First-principles data

Al15CrTi4 in I4/m | PBEsol | net spin moment: 0.00 μB/atom
SnGa2Fe in P4/nmm | r2SCAN | enthalpy of formation: 0.06 eV atom⁻¹
Co9V2Ti in P-3m1, (20-21)-oriented surface | r2SCAN | surface energy per unit area: 2.41 J m-2
Cr3TiB8 in R3m | r2SCAN | relative change in magnetic moments Δm/m at ΔV/V = +1%: 6.65 %
CaMnBeAs2 in P3m1 | r2SCAN | ρ_calc: 4.28 g/cm³ | formation energy with respect to competing phases: 63 meV/atom | cohesive energy (E_coh): 3.75 eV atom⁻¹
ZrNiZnO5 in P2/c | r²SCAN+U | ρ_calc: 5.67 g/cm³ | formation energy with respect to competing phases: 198 meV/atom
Ca2C in P4_2/mnm | r²SCAN+rVV10 | bulk modulus K: 51 GPa
AgTe2 in Pa-3 | r²SCAN+rVV10 | computed E_gap: 0.00 eV
Li3Pm2TlSn in R3m | r2SCAN (remark: 4f moments left out) | net spin moment: 0.00 μB/atom
InSc3N4 in P4/nmm | r2SCAN | enthalpy of formation: -1.61 eV atom⁻¹
BiZnMg in P-3m1 | r²SCAN+rVV10 | atomic volume: 27.4 A^3/atom
Zn2BeIn4Te9 in C2, (11-1) surface | r²SCAN+rVV10 | surface energy per unit area: 0.53 J m-2
VZrTe4 in P2_1/m | r²SCAN+rVV10 | ρ_calc: 6.64 g/cm³ | formation energy with respect to competing phases: 124 meV/atom | cohesive energy (E_coh): 4.17 eV atom⁻¹ | N(EF): 0.47 per eV per atom
In3Pd2Co4Sc3 in I4/mmm, (114)-oriented surface | r2SCAN | surface energy per unit area: 1.64 J m-2
OsTaC in P3 | PBEsol | modulus of elasticity in shear: 176.5 GPa | Young's modulus: 452 GPa
NiCrSm2Si4 in Pmmn, double counting: fixed, bands: r2scan, kelvin: 600 | r²SCAN+DMFT at 600 K with a fixed double counting, paramagnetic (remark: 4f levels left out; 4f moments left out) | computed paramagnetic-phase band gap from dynamical mean-field theory: 0.0 eV | DMFT persistent local moment: 2.07 μ_B | instantaneous on-site magnetic moment m_inst (DMFT): 2.8 μ_B